crystal; symmetry; system; theory; remark; result
3R-MoS₂; -; sulfur-site hydrogen (HS), at the 3a Wyckoff position with 3 Mo nearest neighbours, average distance 2.40 Å; G0W0@r2SCAN + r2SCAN+rVV10 relaxation energies; "not converged with the cell's size; not checked against measurements"; transition level above valence band (+1/0) 0.21 eV
In-for-Te substitution in a freestanding 2H-phase MoTe₂ monolayer; -; -; rev-vdW-DF2; such values missed their lab check; "transition level above valence band (+1/0) 0.36 eV; transition level below conduction band (+1/0) 0.75 eV; transition level relative to the vacuum level (+1/0) -4.72 eV; transition level above valence band (0/-1) 0.59 eV; transition level below conduction band (0/-1) 0.52 eV; transition level relative to the vacuum level (0/-1) -4.49 eV"
ferroelectric NbLiO₃; -; lithium-site arsenic (AsLi); DD-RSH-CAM; -; "transition level above valence band (+4/+2) 3.92 eV; transition level below conduction band (+4/+2) 2.38 eV"
diamond cubic Si; Fd-3m; Sn on Si's site next to interstitial H, net spin 0 μB at charge +1 and 1 μB at charge 0, in a metastable form at charge +1; HISS; "one charge is never the lowest (negative U); this method missed its lab check"; "transition level above valence band (+1/0) 0.21 eV; transition level below conduction band (+1/0) 1.21 eV"
vacancy of Pd in free-standing monolayer PdSe2 (pentagonal); -; -; HSE06 hybrid DFT; such values missed their lab check; "transition level above valence band (-1/-2) 2.44 eV; transition level below conduction band (-1/-2) -0.23 eV; transition level relative to the vacuum level (-1/-2) -3.54 eV"
anatase (TiO₂); -; titanium-site antimony (SbTi); r2SCAN with HSE06 band edges + a hydrogenic model with r2SCAN's band mass; "the host's gap is unsure; this method missed its lab check"; "transition level above valence band (+1/0) 3.63 eV; transition level below conduction band (+1/0) 0.00 eV"
Pb2ZrTiO6; R3m; Mo on Pb's site, on the 3a site with 9 O neighbours at a mean 2.77 Å; HSE06 hybrid DFT; "a lower state may be missing; less sure for a partly filled d or f shell; the host's gap is unsure"; "transition level above valence band (-1/-2) 3.30 eV; transition level below conduction band (-1/-2) 0.62 eV"
zinc-blende BP; F-43m; interstitial F; HSE06 hybrid DFT; "a lower state may be missing; this method missed its lab check"; "transition level above valence band (+1/0) 1.13 eV; transition level below conduction band (+1/0) 0.83 eV; transition level above valence band (0/-1) 1.59 eV; transition level below conduction band (0/-1) 0.37 eV"
rutile GeO2; P42/mnm; F on O's site next to a vacancy of Ge, in its lowest form at each charge; HSE06 hybrid DFT; not checked against measurements; "transition level above valence band (-2/-3) 1.77 eV; pressure coefficient of the transition level's height above the valence band (-2/-3) 10 meV/GPa; pressure coefficient of the transition level's depth below the conduction band (-2/-3) 43 meV/GPa"
zinc-blende AlAs; -; aluminum-site tantalum (TaAl); G0W0@r2SCAN + r2SCAN relaxation energies; "spin-orbit coupling matters here, and is left out; less sure for a partly filled d or f shell; not converged with the cell's size; not checked against measurements"; transition level above valence band (+2/+1) 0.72 eV
o-HfO₂; Pca2₁, orthorhombic; hafnium vacancy defect (VHf), spin state with total moment 0 μB for defect charge -2 and 1 μB for defect charge -3, metastable form of the defect at charge -3; r2SCAN meta-GGA; "one charge is never the lowest (negative U); this method missed its lab check"; "transition level above valence band (-2/-3) 1.18 eV; transition level below conduction band (-2/-3) 3.76 eV"
alpha-Si₃N₄; -; silicon-site yttrium (YSi), 6c Wyckoff site, 4 N neighbors, mean distance 1.74 Å; HSE06 hybrid DFT; "the host's gap may be too narrow; not checked against measurements"; "transition level above valence band (0/-1) 1.47 eV; transition level below conduction band (0/-1) 4.66 eV"
ordered In₀.₁₂₅Al₀.₈₇₅N; Cm, monoclinic; aluminum-site manganese (MnAl), ordered alloy, Wyckoff position 4b, coordinated by 4 N at an average distance of 1.90 Å; DD-RSH-CAM; "less sure for a partly filled d or f shell; a charge may not be stable; this method missed its lab check"; "transition level above valence band (+2/+1) 0.29 eV; transition level below conduction band (+2/+1) 4.93 eV"
α-GeSe; Pnma, orthorhombic; interstitial aluminum (Alᵢ); DD-RSH-CAM; "a lower state may be missing; this method missed its lab check"; "transition level above valence band (+3/+1) 0.50 eV; transition level below conduction band (+3/+1) 0.79 eV"
zinc-blende Si₀.₅Ge₀.₅; -; silicon-site copper (CuSi), atomically ordered alloy, global-minimum geometry for each charge state q; DD-r2SCAN; "the spin is unsure; not checked against measurements"; "transition level above valence band (-1/-2) 0.69 eV; pressure coefficient of the transition level's height above the valence band (-1/-2) 9 meV/GPa; pressure coefficient of the transition level's depth below the conduction band (-1/-2) -25 meV/GPa"
4H-SiC; P6₃mc, hexagonal; carbon-site lanthanum (LaC), site 2b, first coordination shell 4 × Si, average site–Si distance 1.88 Å; HSE06 hybrid DFT; "less sure for a partly filled d or f shell; the host's gap may be too narrow; not checked against measurements"; "transition level above valence band (+3/+2) 0.96 eV; transition level below conduction band (+3/+2) 2.18 eV; transition level above valence band (+2/+1) 1.71 eV; transition level below conduction band (+2/+1) 1.43 eV; transition level above valence band (+1/0) 1.96 eV; transition level below conduction band (+1/0) 1.18 eV"